[PBEsol+DMFT at 600 K, paramagnetic] SrCrTeO6 in C2, #5, double counting: following, kelvin: 600: largest long-lived local moment along one axis in paramagnetic DMFT = 2.0 μ_B, maximum DMFT instantaneous local moment √⟨m_z²⟩ = 2.33 μ_B